Simulation summary

Compound  Method  Remark  εs
amorphous Hf55La39Ti6 oxide  r2SCAN  a learned potential made the glass  20.869